{"compound": "Ba5Ga2Sb", "space_group": "Fmmm, #69", "system": "V_Ba[0] (site 1 of 3), 32-atom cell, from the pure elements", "method": "DFT-HSE06", "remark": "doubtful: it includes the strain energy of another functional's geometry", "formation energy E_f [eV]": 0.6}
{"compound": "NbW2S3Te3", "space_group": "Cm, #8", "system": "V_S[0] (site 2 of 3), 27-atom cell, from the pure elements", "method": "DFT-HSE06", "remark": "doubtful: it includes the strain energy of another functional's geometry", "formation energy E_f [eV]": 3.2}
{"compound": "cesium octahydrotriborate (CsB3H8)", "space_group": "Cmcm, #63", "system": "V_B[0] (5-fold site), 72-atom cell, from the pure elements", "method": "DFT-r2SCAN", "remark": "doubtful: it includes the strain energy of another functional's geometry", "formation energy E_f [eV]": 2.3}
{"compound": "WMo2CrN4", "space_group": "P-6m2, #187", "system": "V_Mo[0], 32-atom cell, from the pure elements", "method": "BEEF-vdW", "remark": "doubtful: it includes the strain energy of another functional's geometry", "formation energy E_f [eV]": -0.1}
{"compound": "FePd7", "space_group": "Fm-3m, #225", "system": "V_Fe[0], 32-atom cell, Fe-rich", "method": "PET-OMat-S (machine-learned potential)", "formation energy E_f [eV]": 1.2}
{"compound": "TiCuAl2", "space_group": "P1, #1", "system": "Cu_Al[0] (next to 9 Al and 3 Cu), 36-atom cell, from the pure elements", "method": "DFT-HSE06", "remark": "doubtful: it includes the strain energy of another functional's geometry", "formation energy E_f [eV]": 0.3}
{"compound": "Ba2CuPoO6", "space_group": "Fm-3m", "system": "neutral Cu-on-Po antisite, 40-atom cell, from the pure elements", "method": "r2SCAN+D3(BJ)", "remark": "doubtful: it includes the strain energy of another functional's geometry", "formation energy E_f [eV]": 3.5}
{"compound": "Sn3Ge2Se10", "space_group": "P-1, #2", "system": "Ge_Sn[0] (site 2 of 2), 30-atom cell, from the pure elements", "method": "MACE-MPA-0 (machine-learned potential)", "remark": "doubtful: it includes the strain energy of another functional's geometry", "formation energy E_f [eV]": 0.6}
{"compound": "ZrSe2", "space_group": "P63/mmc", "system": "neutral Se vacancy (site 2 of 2), 36-atom cell, Se-rich", "method": "r2SCAN+D3(BJ)", "formation energy E_f [eV]": 2.1}
{"compound": "SrCaGa4O8", "space_group": "Imm2, #44", "system": "F_i[0], 28-atom cell, from the pure elements", "method": "OFR2", "remark": "doubtful: it includes the strain energy of another functional's geometry", "formation energy E_f [eV]": -1.1}
{"compound": "Cd4Zn2Se5Te", "space_group": "P3m1, #156", "system": "Cd_Zn[0] (next to 4 Se), 36-atom cell, from the pure elements", "method": "DFT-PBEsol", "formation energy E_f [eV]": 0.0}
{"compound": "BaCaPt2Ga2", "space_group": "P-3m1", "system": "neutral Ca vacancy, 24-atom cell, from the pure elements", "method": "r2SCAN+SOC", "formation energy E_f [eV]": 3.0}